HSE06 run on wurtzite GaN (space group P6₃mc), Fe substitutional on Ga neighboring the N self-interstitial, spin-polarized, total moment 3 μB at charge state +1 and 4 μB at charge state 0, not the lowest-energy structure but a metastable one at charge state +1 (remark: may be a broken-symmetry spin state; such barriers missed their lab check, and real ones can be far lower) finished: classical thermal barrier for electron capture from the 1D configuration-coordinate model, starting charge state +1 = 0.46 eV, nonradiative electron capture barrier in the Marcus approximation, charge state +1 before capture = 0.37 eV, E_b,p (classical, CC diagram, q = 0 before capture) = 0.39 eV, E_b (Marcus), hole capture, q = 0 = 0.31 eV
HISS run on InGaZnO4 (space group P2/m), vacancy of In next to interstitial H, with its cations ordered, on the In site with 6 O neighbours at a mean 2.19 Å, net spin 1 μB at charge -1 and 0 μB at charge -2 (remark: such barriers missed their lab check, and real ones can be far lower) finished: classical thermal barrier for electron capture from the 1D configuration-coordinate model, starting charge state -1 = 0.12 eV, nonradiative electron capture barrier in the Marcus approximation, charge state -1 before capture = 0.14 eV, E_b (Marcus), hole capture, q = -2 = 0.05 eV
HISS run on zinc blende InP (space group F-43m), antisite In on the P sublattice, spin state with total moment 2 μB for defect charge +2 and 3 μB for defect charge +1 (remark: the spin is unsure; from an extrapolated curve; such barriers missed their lab check, and real ones can be far lower) finished: classical thermal barrier for electron capture from the 1D configuration-coordinate model, starting charge state +2 = 0.25 eV
r2SCAN run on zinc blende SiGe, Sb substitutional on Si neighboring a Si-site vacancy, atomically ordered alloy, net magnetization 0 μB/cell (q = +1), 1 μB/cell (q = 0) (remark: the same atoms are lower as another defect; the spin is unsure; from an extrapolated curve; such barriers missed their lab check, and real ones can be far lower) finished: E_b,p (classical, CC diagram, q = 0 before capture) = 0.01 eV
HSE06 run on baddeleyite-type HfO₂, C substitutional on O neighboring a La substitutional on Hf, on O bonded to 3 Hf at 2.08 Å on average, magnetization 2 μB per cell at charge +1 and 1 μB per cell at charge 0, not the lowest-energy form at charge 0 (remark: it has rearranged away from the named sites; one charge is never the lowest (negative U); the host also self-traps holes; such barriers missed their lab check, and real ones can be far lower) finished: E_b,p (classical, CC diagram, q = 0 before capture) = 0.71 eV, E_b (Marcus), hole capture, q = 0 = 0.77 eV
DD-r²SCAN run on m-ZrO₂, Sr substitutional on Zr, spin-polarized, total moment 0 μB at charge state 0 and 1 μB at charge state -1, not the lowest-energy structure but a metastable one at charge state 0 (remark: a lower electronic state was found; one charge is never the lowest (negative U); the host also self-traps holes; such barriers missed their lab check, and real ones can be far lower) finished: E_b,p (classical, CC diagram, q = -1 before capture) = 0.19 eV
HSE06 run on diamond cubic Si (space group Fd-3m), substitutional Au neighboring substitutional Se, spin state with total moment 1 μB for defect charge 0 and 0 μB for defect charge -1 (remark: from an extrapolated curve; such barriers missed their lab check, and real ones can be far lower) finished: classical thermal barrier for electron capture from the 1D configuration-coordinate model, starting charge state 0 = 0.00 eV, E_b,p (classical, CC diagram, q = -1 before capture) = 1.10 eV
r2SCAN run on C-type Sc₂O₃, F substitutional on O, spin state with total moment 1 μB for defect charge 0 and 0 μB for defect charge -1 (remark: one charge would lose its carrier to a band; such barriers missed their lab check, and real ones can be far lower) finished: classical thermal barrier for electron capture from the 1D configuration-coordinate model, starting charge state 0 = 0.26 eV
r2SCAN run on cubic ZnTe (space group F-43m), Zn-site vacancy, spin state with total moment 0 μB for defect charge 0 and 1 μB for defect charge -1 (remark: the spin is unsure; one vibration describes it poorly; one charge would lose its carrier to a band; such barriers missed their lab check, and real ones can be far lower) finished: classical thermal barrier for electron capture from the 1D configuration-coordinate model, starting charge state 0 = 0.07 eV
DD-r²SCAN run on bixbyite Y₂O₃, Y-site vacancy, Y site with 6 O ligands, mean bond length 2.28 Å, net spin moment 1 μB when the charge is -2 and 0 μB when it is -3 (remark: one charge is never the lowest (negative U); such barriers missed their lab check, and real ones can be far lower) finished: classical thermal barrier for electron capture from the 1D configuration-coordinate model, starting charge state -2 = 1.69 eV, nonradiative electron capture barrier in the Marcus approximation, charge state -2 before capture = 1.69 eV
r2SCAN run on alpha-Al₂O₃ (space group R-3c), W interstitial, spin state with total moment 0 μB for defect charge +4 and 1 μB for defect charge +3 (remark: the same atoms are lower as another defect; one charge is never the lowest (negative U); the spin is unsure; it has rearranged away from the named sites; such barriers missed their lab check, and real ones can be far lower) finished: E_b,p (classical, CC diagram, q = +3 before capture) = 0.42 eV, E_b (Marcus), hole capture, q = +3 = 0.39 eV
DD-r²SCAN run on HfZrO4 (space group Pc), vacancy of O next to a vacancy of Zr, on the O site with 2 Hf + 2 Zr neighbours at a mean 2.19 Å, net spin 0 μB at charge +2 and 1 μB at charge +1, in a metastable form at charge +1 (remark: a lower electronic state was found; one vibration describes it poorly; the carrier changes its orbital on the way; from an extrapolated curve; such barriers missed their lab check, and real ones can be far lower) finished: classical thermal barrier for electron capture from the 1D configuration-coordinate model, starting charge state +2 = 0.00 eV
HISS run on wurtzite AlN, S substitutional on N neighboring an Al-site vacancy, spin state with total moment 3 μB for defect charge +1 and 2 μB for defect charge 0 (remark: the spin is unsure; such barriers missed their lab check, and real ones can be far lower) finished: E_b,p (classical, CC diagram, q = 0 before capture) = 0.42 eV, E_b (Marcus), hole capture, q = 0 = 0.40 eV
DD-r²SCAN run on wurtzite ZnO (space group P63mc), Pb on Zn's site, net spin 0 μB at charge +2 and 1 μB at charge +1 (remark: from an extrapolated curve; such barriers missed their lab check, and real ones can be far lower) finished: classical thermal barrier for electron capture from the 1D configuration-coordinate model, starting charge state +2 = 0.33 eV
HISS run on cassiterite (SnO₂), S substitutional on O, spin-polarized, total moment 0 μB at charge state +2 and 1 μB at charge state +1, not the lowest-energy structure but a metastable one at charge state +2 (remark: one charge is never the lowest (negative U); a lower electronic state was found; one vibration describes it poorly; from an extrapolated curve; such barriers missed their lab check, and real ones can be far lower) finished: classical thermal barrier for electron capture from the 1D configuration-coordinate model, starting charge state +2 = 0.18 eV, nonradiative electron capture barrier in the Marcus approximation, charge state +2 before capture = 0.05 eV, E_b (Marcus), hole capture, q = +1 = 0.13 eV
HISS run on cubic BN (space group F-43m), Cr substitutional on B, spin state with total moment 2 μB for defect charge +1 and 3 μB for defect charge 0 (remark: the carrier changes its orbital on the way; such barriers missed their lab check, and real ones can be far lower) finished: E_b,p (classical, CC diagram, q = 0 before capture) = 2.16 eV, E_b (Marcus), hole capture, q = 0 = 1.74 eV